DFT-HSE06 gives Cu5Nb6Rh (space group C2/m, no. 12) a density of states within about 0.4 eV of the Fermi level of 0.568 states/eV per atom and an energy of mixing from NbRh and NbCu in the P2/m structure of -5.290 meV/atom.